DFT results

compound; space group; theory; mean bond length between the Ir site and its 12 nearest neighbours [Å]
Ir3NiPt2; C2/m; r2SCAN; 2.708
CoFe3Ir5Ni; Pm; PBEsol; 2.598
CuIr2; P2/m; PBEsol; 2.668
IrCu11; C2/m; r2SCAN; 2.570